{"formula": "Hf2Sn2PtSe10", "sg": "Cm", "xc": "rVV10", "lowest optical phonon frequency at Γ (imaginary shown as negative) [cm^-1]": 28.20}
{"formula": "Cs2PtF6", "sg": "Fm-3m, No. 225", "case": "(110) surface, 12.7 Å thin film", "xc": "PBE0@PBE", "calculated bandgap energy [eV]": 5.38}